DFT results

crystal  symmetry  case  functional  D(E) averaged from about 0.4 eV below to about 0.4 eV above E$_F$ [states/eV per atom]  spin polarization near the Fermi level [%]  total spin magnetic moment of the cell [μ_B]  highest spin moment of any atom [μ_B]
B2 C1 Pu1  R$\bar{3}$m, No. 166  neutral B monovacancy, 24-atom cell  r²SCAN  0.638  64.58  28.49  4.280